DFT results

We ran r2SCAN on cobalt digermanide [Cmce, no. 64] and found that its superconducting Tc (mu* = 0.10) is 0.00 K and its superconducting Tc (mu* = 0.16) is 0.00 K. We ran r2SCAN on defect chalcopyrite cadmium indium telluride (remark: signs depend on the cell's orientation) and found that its NLO coefficient d14 is 93.7 pm/V and its NLO coefficient d31 is -16.1 pm/V. We ran r2SCAN on SrBiO2I [Cmcm, no. 63] (temperature: 300 K) and found that its third-order force as a percentage of the second-order force for classical thermal displacements is 17, its percent 4-phonon contribution to τ⁻¹ of heat-carrying phonons is 13 and its Wigner coherence term as a percentage of total κL is 4. When ZnP [P-1, no. 2] is calculated with r2SCAN, the average vibrational frequency of the zinc atoms is 136 1/cm and the average vibrational frequency of the phosphorus atoms is 285 1/cm. We ran r2SCAN on Ta3O7F [Cmmm, no. 65] and found that its enthalpy of formation is -3.10 eV atom⁻¹. We ran r2SCAN+U on BaFeF5 [P21/c, no. 14] and found that its root-mean-square displacement of Ba along one axis at 298 K is 0.100 angstrom, its root-mean-square displacement of Fe along one axis at 298 K is 0.091 angstrom and its root-mean-square displacement of F along one axis at 298 K is 0.130 angstrom. When Fe2CuGe2 [Pmma, no. 51] is calculated with r2SCAN, the vibrational free energy F_vib at T = 50 K is 34 meV per atom, the vibrational free energy F_vib at T = 100 K is 30 meV per atom, the vibrational free energy F_vib at T = 200 K is 14 meV per atom, the vibrational free energy F_vib at T = 298 K is -14 meV per atom, the vibrational free energy F_vib at T = 600 K is -141 meV per atom and the vibrational free energy F_vib at T = 1000 K is -368 meV per atom. When Zn3BeTe4 [P-43m] is calculated with r2SCAN+rVV10, the vibrational free energy F_vib at T = 50 K is 29 meV per atom, the vibrational free energy F_vib at T = 100 K is 24 meV per atom, the vibrational free energy F_vib at T = 200 K is 2 meV per atom, the vibrational free energy F_vib at T = 298 K is -32 meV per atom, the vibrational free energy F_vib at T = 600 K is -177 meV per atom and the vibrational free energy F_vib at T = 1000 K is -428 meV per atom.